First-principles data

compound	symmetry	system	functional	remark	result	measured
Cu2HgSiSSe3	Cm, no. 8	-	mBJ	-	strong-absorption onset (α = 10 μm⁻¹) 1.791 eV; reflectivity R(λ = 589 nm) 25.81 %; n at 589 nm 2.911; optical constant k at λ = 589 nm 0.631; n at 193 nm 2.208; optical constant k at λ = 193 nm 1.534	-
CeIrSn3	I4mm, no. 107	on the lattice of CeIrGe3	HISS	-	DOS within ~0.2 eV of EF 0.213 states/eV per atom; spin polarization near EF -1.80 %; maximum spin magnetic moment on a single atom 0.995 μB	-
CuCoSnTe4	Imma, no. 74	-	BEEF-vdW	-	DOS within ~0.4 eV of EF 0.532 states/eV per atom	-
MgBi2O6	P42/mnm	+2% biaxial strain in the (001) plane	r²SCANh	-	theoretical electronic band gap 0.75 eV	unstrained MgBi2O6 (P42/mnm): optical gap = 1.61 eV (diffuse reflectance)
M'-type lutetium orthotantalate	-	-	DFT (PBEsol)	-	hole eff. mass (directional harmonic avg.) 1.914 m_e; median optical excitation energy 8.469 eV	-
MnPdGa2	P4/mmm, no. 123	-	DFT-LDA	not the ground state	DOS within ~0.2 eV of EF 0.461 states/eV per atom; average electron speed at the Fermi level 4.163 10⁵ m/s; spin polarization near EF -35.93 %; maximum spin magnetic moment on a single atom 2.192 μB	-
cesium trifluorozincate	Pm-3m, no. 221	-	HSE06 hybrid DFT	-	volumetric mass density 5.544 g/cm^3; mean nearest-neighbour (NN) spacing 2.298 Å; cell length a 4.244 Å; mean distance between the zinc site and the 4 closest atoms 2.122 Å	-
Hg2Zn2S3Te	R3m	+0.5% biaxial strain in the (11-20) plane	r2SCAN meta-GGA	-	theoretical electronic band gap 0.00 eV	-
AlGeNO2	Imma, no. 74	-	r2SCAN meta-GGA	-	ΔHf -1.39 eV atom⁻¹	-
BaSrCuP2	Cmc2_1, no. 36	+2% biaxial strain in the (001) plane, other dimensions held	r²SCAN-L	-	DOS within ~0.2 eV of EF 0.617 states/eV per atom	-
Ba2BiH	P4/nmm	-	GW (G0W0 from HSE06)	-	theoretical smallest valence-to-conduction band gap at the same k-point 1.473 eV	-
PtSCl2	P-1, no. 2	-2.4% biaxial strain in the (100) plane	r²SCAN+rVV10	-	distance from Cl to its farthest first-shell neighbor 2.382 Å; out-of-plane strain ε⊥ for the (100) orientation 3.523 %	-